First-principles data

r2SCAN run on FeIr2Pt (space group I-4m2, No. 119) finished: volume scaling exponent of the magnetic moment = 0.59, B = 288 GPa
r2SCAN+rVV10 run on C8H10Cl2MnN4O2 (space group C2/c, No. 15) finished: second-order elastic constant C11 = 20.3 GPa, second-order elastic constant C12 = 15.0 GPa, second-order elastic constant C13 = 14.3 GPa, second-order elastic constant C22 = 25.5 GPa, second-order elastic constant C23 = 12.7 GPa, second-order elastic constant C33 = 27.5 GPa
r2SCAN run on HfMn4Ge6 (space group Fmm2, No. 42) finished: occupation n_4p per Ge atom = 2.8, barycentre of the filled part of the Ge 4p band referenced to the Fermi energy = -3.66 eV
r2SCAN run on Sc5Ga2Sn2 (space group Cmce, No. 64) finished: product of resistivity and electron mean free path along the least favourable axis = 41.5 ×10⁻¹⁶ Ω m²
r2SCAN+rVV10 run on C6H11N9O10 (space group P2_1, No. 4) finished: hole effective mass along b = 5.6 mₑ, effective hole mass along a direction tilted 6° from the c axis = 5.7 mₑ, hole effective mass at 6° from the normal to the bc plane = 21 mₑ
r2SCAN+rVV10 run on FrYS2 (space group R-3m) finished: average volume per atom = 29.4 A^3/atom
r2SCAN run on ZrNb2Fe9 (space group R-3m) finished: product of resistivity and electron mean free path along the least favourable axis = 26.9 ×10⁻¹⁶ Ω m², current spin polarization = 3 %
HSE06 run on Mn4B2S6O25 (space group P-3, No. 147) finished: calculated energy band gap = 6.60 eV
r2SCAN run on Ti2WAl (space group Fm-3m, No. 225) finished: imaginary part of the interband dielectric function at 0.5 eV = 12, imaginary part of the interband dielectric function at 0.75 eV = 20, imaginary part of the interband dielectric function at 1 eV = 56, imaginary part of the interband dielectric function at 1.25 eV = 46, imaginary part of the interband dielectric function at 1.5 eV = 39, imaginary part of the interband dielectric function at 2 eV = 26
r2SCAN run on CaPt3Si2 (space group C2/m) finished: Ca 3d partial density of states at the Fermi level per eV per Ca atom = 0.22, Pt 5d partial density of states at the Fermi level per eV per Pt atom = 0.20, Si 3p partial density of states at the Fermi level per eV per Si atom = 0.26
r2SCAN run on YRhAg (space group P6_3/mmc, No. 194) finished: unscreened Drude plasma energy = 4.72 eV, lowest unscreened intraband plasma energy over electric-field directions = 4.37 eV, energy of the lowest-lying plasmon = 11.40 eV, solar energy absorption of an opaque layer = 41 %, visible light transmission (VLT) through a 10 nm film = 20 %, bandwidth of hyperbolic dispersion = 0.00 eV
r2SCAN run on GdRe4Si2 (space group Pnnm) finished: N(EF) including spin-orbit coupling = 0.38 per eV per atom
r2SCAN shifted to the HSE06 gap + spin-orbit coupling run on Sr2PbBiP (space group P2_1/m, No. 11) finished: n∞ = 4.45, optical dielectric constant = 19.8, optical constant n at 589 nm = 2.88, zero-frequency electronic birefringence Δn(0) = 2.548, birefringence at 589 nm = 2.127, direct absorption edge (α = 1 μm⁻¹) = 0.45 eV
r2SCAN+rVV10 run on Sn5TeSe5 (space group C2/m, No. 12) finished: absorption cross section per unit volume of a small sphere in water from 400 to 700 nm = 10 μm²/μm³, absorption cross section per unit volume of a small sphere in water from 700 to 1350 nm = 5.1 μm²/μm³
r2SCAN+rVV10 shifted to the HSE06 gap run on C14H32MgN10O16 (space group P-1, No. 2) finished: RI at 589 nm (vibration direction 30° from b) = 1.49, n (λ = 589 nm, E at 11° to a) = 1.72, n at 589 nm along the indicatrix axis 33° from the crystallographic c axis = 1.94
r2SCAN+U run on Mg6CrO8 (space group Fm-3m) finished: hull distance = 26 meV per atom, mass density = 3.68 g/cm³
r2SCAN run on Hf3ZrO8 (space group P-1, No. 2) finished: second-order elastic constant C11 = 339 GPa, second-order elastic constant C12 = 95.3 GPa, second-order elastic constant C13 = 179 GPa, second-order elastic constant C22 = 273 GPa, second-order elastic constant C23 = 170 GPa, second-order elastic constant C33 = 421 GPa
r2SCAN run on NdHg2 (space group P6/mmm, No. 191) finished: lightness (L*) = 78, color coordinate a* = 3, b* value = 5, colour coordinate C* (CIELAB) = 6
r2SCAN run on Ag4Zn2Ga (space group Cmmm) finished: occupation n_4p per Ga atom = 3.2, barycentre of the filled part of the Ga 4p band referenced to the Fermi energy = -3.21 eV
r2SCAN+rVV10 run on US2I2 (space group C2/m, No. 12) finished: in-plane effective electron mass m*e,∥ = 17 mₑ, m*_DOS (electrons) = 11 mₑ, effective density of states at the conduction band edge at 300 K = 9e+20 cm⁻³, splitting between the lowest CB and the next like-spin CB = 0.00 eV, hole eff. mass = 45 mₑ, hole effective mass parallel to the layers = 46 mₑ
r2SCAN run on Ba2CuO2Se (space group P4/mmm, No. 123) finished: average partial charge on barium by Bader partitioning = 1.47 e, average partial charge on copper by Bader partitioning = 0.99 e, average partial charge on oxygen by Bader partitioning = -1.27 e, average partial charge on selenium by Bader partitioning = -1.39 e
r2SCAN run on LaScFe2Ge2C (space group Cm) finished: abs(CQ) for Sc = 10.3 MHz, maximum scandium nuclear quadrupole resonance (NQR) frequency = 2.18 MHz, EFG tensor eigenvalue Vzz for C = -2.39 ×10²¹ V/m², electric field gradient asymmetry η at the carbon nucleus = 0.32
r2SCAN run on Ni3Ru2Pt4 (space group C2/m, No. 12), Mössbauer hyperfine parameters of 99Ru finished: isomeric shift of ruthenium referred to Ru metal = -0.28 mm/s, Ru quadrupole interaction eQV_zz = 0.13 mm/s, EFG tensor eigenvalue Vzz for Ru = 1.66 ×10²¹ V/m², electric field gradient asymmetry η at the ruthenium nucleus = 0.96
r2SCAN run on IrPdB (space group Fdd2, No. 43) finished: EFG tensor eigenvalue Vzz for Pd = 1.88 ×10²¹ V/m², electric field gradient asymmetry η at the palladium nucleus = 0.56, abs(CQ) for Pd = 30.0 MHz, maximum palladium nuclear quadrupole resonance (NQR) frequency = 8.53 MHz, EFG tensor eigenvalue Vzz for B = 0.84 ×10²¹ V/m², electric field gradient asymmetry η at the boron nucleus = 1